DFT results

Mo2 Ta1 in P-3m1, neutral molybdenum vacancy (V_Mo) (next to 8 Mo), 36 atoms per supercell by r2SCAN -> average nearest-neighbor outward relaxation at the defect site -0.018 Å, maximum atomic displacement in the host lattice 0.032 Å
Al1 Ga1 S1 Se1 in P-3m1, neutral gallium antisite on the aluminum site (Ga_Al), 32 atoms per supercell by r²SCAN+D3(BJ) -> average nearest-neighbor outward relaxation at the defect site 0.004 Å, maximum atomic displacement in the host lattice 0.077 Å